thermal ALD of Ru on Ru(0001) from [RuCl2(CO)3]2, then (CH3)2NNH2, doses: 10 Pa for 2 s then 100 Pa for 10 s, with 5 s purges; a mean-field microkinetic model on rev-vdW-DF2 (worse than guessing on published processes) (remark: this model missed its lab check; the model has no sink for the precursor's carbon, so any that stays limits growth; no growth of Ru; that may be false, as this functional puts deposition too far uphill); net Ru atom uptake per ALD cycle at 200 °C 0.00 atoms/nm²